compound, system, method, remark, participation of the named motion in the band [%]
pristine Si(100) in the p(2×2) asymmetric-dimer structure, "band of the rock of CH3 bonded to N (mixed with the antisymmetric deformation of CH3 bonded to N; the highest in wavenumber of 3 such; one mode per cell) at the reacting site after the step SiMe3(NMe2) → SiMe3* + NMe2*, lateral cell size 1.2 nm²", r²SCAN+rVV10, the product may have lower forms, 57